First-principles data

Formula; Case; Method; Remark; Result
bare tungsten(110); "reaction C8H17S* → C8H16 + SH* at a full inhibitor layer of 1-octanethiol (bound by OctSH → C8H17S* + ½ H2; 6.1 per nm²), 1.48 nm² supercell"; r2SCAN+rVV10; the saddle may be that of another motion; "q_Bader of the reacting S atom at the transition state -0.85 e; q_Bader of the reacting H atom at the transition state 0.15 e"
amorphous TiO2 at 4.1 OH per nm² with surface O-MoOCl3* formed via O-H* + MoOCl4 → O-MoOCl3* + HCl; reaction MoOCl3* + H2 → MoHOCl2* + HCl, 1.46 nm² supercell; ωB97M-V//r2SCAN+rVV10; "not checked against measurements; an unconfirmed saddle; one patch of a glass that a learned potential made"; "activation energy from the adsorbed state 0.93 eV; TS energy relative to separated reactants 0.86 eV"
m-HfO2(-111) with surface hydroxyls present as bridging OH (2.3 nm⁻²) and terminal OH (2.3 nm⁻²); "reaction O-[C3H9Si]* + Ru(EtCp)2 → O-Ru(EtCp)* + [C3H9Si]EtCp (Ru(EtCp)2 = bis(ethylcyclopentadienyl)ruthenium) at a full inhibitor layer of (dimethylamino)trimethylsilane (bound by SiMe3(NMe2) + H* → SiC3H9* + C2H7N; 3.1 per nm²), 1.31 nm² slab cell, gas phase at 10 Pa"; transition-state theory on optB88-vdW//r2SCAN+rVV10; "not checked against measurements; from a constrained structure, not a true saddle; with estimated vibrations"; log10 of the reactive sticking probability at 250 °C -54.9
bare copper(111); "reaction SiH2(NEt2)2 → C8H21N2Si* + H* (by C-H scission; SiH2(NEt2)2 = bis(diethylamino)silane) at a full inhibitor layer of aniline (bound by aniline → C6H6N* + ½ H2; 5.4 per nm²), 1.48 nm² slab cell, gas phase at 10 Pa"; transition-state theory on r2SCAN+rVV10; "not checked against measurements; a surface atom is drawn up, over an unknown barrier; from a constrained structure, not a true saddle; with estimated vibrations"; "Arrhenius E_a of the reaction from the adsorbed state at 250 °C 2.70 eV; log10 of the first-order pre-exponential factor for reaction of the adsorbed species in s⁻¹ at 250 °C 12.2; lg(k/s⁻¹) for the reaction starting from the adsorbed state, 250 °C -13.7; log10 of the reactive sticking probability at 250 °C -28.6"
4H-SiC(0001) surface with one OH group bonded to each topmost Si; reaction Mo(PhEt)2 → Mo(PhEt)* + PhEt (Mo(PhEt)2 = bis(ethylbenzene)molybdenum), 0.98 nm² supercell; r2SCAN+rVV10; "this method missed its lab check on barriers; a lower path may exist; an electron probably moves on adsorption; crowded by its periodic images; on the hexagonally stacked one of this polytype's two terraces; the path was followed in a higher electronic state; the saddle covers only part of the step; the saddle may be that of another motion"; activation energy from the adsorbed state 2.33 eV
wurtzite-structure (B4) CoO(0001) with 5.7 bridging OH per nm², standing in for the native oxide of cobalt; reaction Ru(cymene)(chd) → Ru(cymene)* + chd (Ru(cymene)(chd) = (1,3-cyclohexadiene)(p-cymene)ruthenium), 1.40 nm² supercell; rev-vdW-DF2//r2SCAN+rVV10; "r2SCAN+rVV10 missed its lab check on barriers; a higher saddle may lie on the way; a lower path may exist; the saddle covers only part of the step; this method nearly closes the oxide's gap"; "activation energy from the adsorbed state 1.81 eV; TS energy relative to separated reactants 0.86 eV"
hydroxylated rutile SnO2(110), with 4.7 terminal OH and 4.7 bridging OH per nm²; reaction O-H* + HfCp(NMe2)3 → O-Hf(C5H5)(NMe2)2* + HNMe2 (HfCp(NMe2)3 = (cyclopentadienyl)tris(dimethylamido)hafnium), 1.29 nm² supercell; rev-vdW-DF2//r2SCAN+rVV10; "not checked against measurements; sensitive to the slab's thickness"; "reaction energy from the separated reactants to the adsorbed products -1.24 eV; energy of the separated products relative to the separated reactants -0.92 eV; reaction energy from the separated reactants to the separated products, with the surface annealed -0.93 eV; desorption energy of the gaseous by-product 0.32 eV"
bare molybdenum(110); "reaction Al(iBu)3 → C12H26Al* + H* (by C-H scission; Al(iBu)3 = triisobutylaluminium) at a full inhibitor layer of butanethiol (bound by BuSH → C4H9S* + ½ H2; 5.9 per nm²), less one molecule per cell,, 1.54 nm² slab cell, gas phase at 10 Pa"; transition-state theory on optB88-vdW//r2SCAN+rVV10; "not checked against measurements; an unconfirmed saddle; assumes that the H is carried off; with estimated vibrations"; "log₁₀ of the net reaction rate per surface site (s⁻¹) at 150 °C, side reactions ignored -9.4; log₁₀ of the net reaction rate per surface site (s⁻¹) at 250 °C, side reactions ignored -8.3; log₁₀ of the net reaction rate per surface site (s⁻¹) at 350 °C, side reactions ignored -7.5"
amorphous Si3N4 film surface with NH2 and NH site densities of 4.3 and 4.3 nm⁻², respectively; bis(N,N'-diisopropylacetamidinato)cobalt adsorbed, 2.33 nm² slab cell, gas phase at 10 Pa; transition-state theory on HSE06-D3(BJ)//r2SCAN+rVV10; "not checked against measurements; one patch of a glass that a learned potential made; the slab has a lower form"; base-10 logarithm of the equilibrium fractional coverage of the intact adsorbate at 250 °C, without reactions -2.9
pristine TiN(100); "reaction LaCp3 → La(C5H5)2* + C5H5* (LaCp3 = tris(cyclopentadienyl)lanthanum) at a full inhibitor layer of aniline (bound by aniline → C6H6N* + ½ H2; 4.5 per nm²), 1.78 nm² supercell"; rev-vdW-DF2//r2SCAN+rVV10; "not checked against measurements; a surface atom is drawn up, over an unknown barrier; from a constrained structure, not a true saddle"; "TS energy relative to separated reactants 7.38 eV; inhibitor-induced shift in transition-state energy (inhibited minus uninhibited surface, each at its best site) 7.92 eV"
amorphous MoO3 with 4.1 × 10¹⁴ OH/cm² (model of Mo native oxide); "reaction Ru(EtCp)2 → C14H17Ru* + H* (by C-H scission; Ru(EtCp)2 = bis(ethylcyclopentadienyl)ruthenium) at a full inhibitor layer of (dimethylamino)trimethylsilane (bound by SiMe3(NMe2) + H* → SiC3H9* + C2H7N; 2.7 per nm²), less one molecule per cell,, 1.46 nm² slab cell, gas phase at 10 Pa"; transition-state theory on HSE06-D3(BJ)//r2SCAN+rVV10; "not checked against measurements; a lower path may exist; a surface atom is drawn up, over an unknown barrier; from a constrained structure, not a true saddle; one patch of a glass that a learned potential made; the product can fall back, so it assumes a further step that takes 1 s; with estimated vibrations"; "log₁₀ of the net reaction rate per surface site (s⁻¹) at 150 °C, side reactions ignored -8.5; log₁₀ of the net reaction rate per surface site (s⁻¹) at 250 °C, side reactions ignored -9.6; log₁₀ of the net reaction rate per surface site (s⁻¹) at 350 °C, side reactions ignored -10.2"
a-Al2O3 surface covered with fluorine at 7.2 atoms/nm²; reaction F* + Hf(MeCp)2Me(OMe) → Me* + Hf(MeCp)2F(OMe) (Hf(MeCp)2Me(OMe) = methoxo(methyl)bis(methylcyclopentadienyl)hafnium), 2.22 nm² slab cell, gas phase at 10 Pa; transition-state theory on HSE06-D3(BJ)//r2SCAN+rVV10; "r2SCAN+rVV10 missed its lab check on sticking probabilities; a lower path may exist; an unconfirmed saddle; one patch of a glass that a learned potential made; other bonds change too; the slab has a lower form; with estimated vibrations"; "log₁₀ of the net reaction rate per surface site (s⁻¹) at 150 °C, side reactions ignored -6.9; log₁₀ of the net reaction rate per surface site (s⁻¹) at 250 °C, side reactions ignored -3.2; log₁₀ of the net reaction rate per surface site (s⁻¹) at 350 °C, side reactions ignored -0.8; log₁₀ of the net reaction rate per surface site (s⁻¹) at 450 °C, side reactions ignored -0.5"